Computed values

Crystal, Space group, Method, ρ_calc [g/cm³], Signed distance to the hull of all other phases (positive above) [meV/atom], Cohesion energy [eV/atom]
Ba2MgO3, P-3m1, r²SCAN, 5.68, 311, 4.90